Simulation summary

r2SCAN-D4//ωB97X-D3(BJ) gives the vapor-phase conversion of RuOF₄ and AlH₃ into RuH(O)F₃ and AlH₂F by exchange of ligands (remark: not checked against measurements; a species has a lower, rearranged form) a reaction enthalpy at 298 K of -201.3 kJ/mol.
TASK predicts that near-interfacial V_O in model 2 of an amorphous SiO₂/InGaZnO₄ bilayer, both layers amorphous (a-InGaZnO₄ side, 4.2 Å from interface 1, site with 3 Ga nearest neighbors) (remark: one site in one model; a metastable level in HSE06; the same calculation in HSE06 missed its lab check) has a transition level above valence band of amorphous InGaZnO4 (+1/0) of 1.37 eV.
optB88-vdW//rev-vdW-DF2 gives *CH₃CH → *CH₃C + *H over Ni(111) (remark: not checked against measurements) a reaction energy (each species adsorbed separately) of -0.62 eV.
r2SCAN meta-GGA gives substitutional oxygen on the nitrogen site neighboring hydrogen at an interstitial site in hexagonal GaN (charge 0, atom: N with 4 Ga at 1.92 to 1.96 Å, 2.4 Å from the defect) a Bader charge of N (ground state) of -1.61 e and a change in the Bader charge of N (from the perfect crystal) of 0.00 e.
scalar-relativistic LDA gives an isolated neutral F–Rb atom pair (lowest-energy electronic solution found, head-on encounter, energy as E_CM) (remark: not checked against measurements) a distance of closest approach (at 1000 eV) of 0.4387 Å and a distance of closest approach (at 3000 eV) of 0.2866 Å.
HISS predicts that a V_O–Cl complex near the a-Al₂O₃/bixbyite In₂O₃(001) interface (distance to interface 1: 0.0 Å, bixbyite In₂O₃ side) (remark: one site in one model; includes a wider rearrangement of the stack; not checked against measurements) has a binding energy (positive if bound) relative to a free Cl atom (charge +1 before and after) of 5.55 eV, a binding energy (positive if bound) relative to a free Cl atom (Fermi level at the VBM of bixbyite In2O3) of 2.27 eV, a binding energy (positive if bound) relative to a free Cl atom (Fermi level at mid-gap of bixbyite In2O3) of 4.04 eV and a binding energy (positive if bound) relative to a free Cl atom (Fermi level at the CBM of bixbyite In2O3) of 4.55 eV.
CCSD(T)//PBE0-D3(BJ) predicts that the gas-phase reaction WH6 + H2O → WH5(OH) + H2 (remark: not checked against measurements; the reactants first form a complex; the barrier from the reactants' complex may be much higher) has an activation enthalpy at 298 K (one step, from separated reactants) of -24.9 kJ/mol.
RPBE//rev-vdW-DF2 gives the reaction 19 CoSi2(s) + Co(acac)3(g) → 20 CoSi(s) + 3 SiO2(s) + 15 SiC(s) + 21/2 H2(g) (acac: acetylacetonate) (remark: this method missed its lab check, putting depositions too far uphill) an electronic reaction energy of -12.82 eV, a reaction free energy with each gas at 1 bar (200 °C) of -18.75 eV, a reaction free energy with each gas at 1 bar (300 °C) of -19.52 eV and a reaction free energy with each gas at 1 bar (400 °C) of -20.28 eV.
r2SCAN ΔSCF on r2SCAN+rVV10 geometries gives a Cl atom (bonded to Cu of the surface) of reacted HCl (split into Cl (on Cu) and H (on O)) on bare Cu₂O(111) surface (adsorbed at an areal density of 0.81/nm²) (remark: not checked against measurements; another termination may be more stable; the surface is metastable, as it has a lower form; includes a rearrangement of the slab; other products may be lower) a core-level Cl 2p3/2 binding-energy shift (relative to Cl bonded to H in gaseous HCl) of -4.33 eV, an initial-state part of the Cl 2p3/2 shift (relative to Cl bonded to H in gaseous HCl) of -1.00 eV and a final-state (screening) part of the Cl 2p3/2 shift (relative to Cl bonded to H in gaseous HCl) of -3.33 eV.
transition-state theory on RPBE//r2SCAN+rVV10 predicts that the etch step (*O)2Si(CH3)2 + HF(g) + H2O(g) → (*O)SiF(CH3)2 + *OH + H2O(g) (HF breaking the Si-O back bond, with H2O as the proton's relay) on a-SiO₂ (4.1 Si-CH₃/nm²) (at the silicon atom that originally has 1.64 and 1.65 Å Si-O bonds and 1.84 and 1.85 Å Si-C bonds, losing the 1.65 Å bond, 1.45 nm² per cell) (remark: r2SCAN+rVV10 missed its lab check on barriers; a lower adsorbed state, with the proton already passed, may exist; may include the release of crowding strain; one patch of a glass that a learned potential made; one site of one small amorphous model) has a log10 of the rate constant of crossing the barrier in s⁻¹ (from the adsorbed state, 25 °C) of -13.7, a log10 of the rate constant of crossing the barrier in s⁻¹ (from the adsorbed state, 250 °C) of -3.3 and a log10 of the rate constant of crossing the barrier in s⁻¹ (from the adsorbed state, 600 °C) of 2.2.
rev-vdW-DF2 gives a 5-layer stack of MoS2 in AbA BcB CaC AbA CaC stacking (sites lettered from the bottom, anions in capitals) (remark: not checked against measurements) a valence band maximum relative to the vacuum above of -5.514 eV and a conduction band minimum relative to the vacuum above of -4.602 eV.
CCSD(T)//ωB97X-D3(BJ) predicts that the gas-phase dissociative ionization e⁻ + SiEtCl → SiCl⁺ + C2H5 + 2 e⁻ (remark: not checked against measurements) has a thermochemical threshold energy at 0 K of 10.26 eV.